{"formula": "fluorinated monoclinic HfO2(-111) with 18.3 × 10¹⁴ F atoms/cm²", "case": "one impact of a neutral 50 eV Ar atom, incident along the normal, aimed at a point 0.1 Å from the highest atom, which is F, on a line that passes 0.08 Å from F 1.8 Å above the top and 0.69 Å from Hf at the top, slab at 0 K", "xc": "DFT (r2SCAN)", "remark": "not checked against measurements; one trajectory, not a mean", "lasting energy change (of the relaxed slab and whatever left it, at rest, over the untouched slab and the free projectile) [eV]": 7.86}